Simulation summary

formula & symmetry & theory & remark & DOS within ~0.4 eV of E_F [states/eV per atom] \\
\hline
C12H12Br4CuN2 & P-1, No. 2 & r2SCAN+D3(BJ) & doubtful: a missing or small moment may come from starting with too little spin, or none & 0.087 \\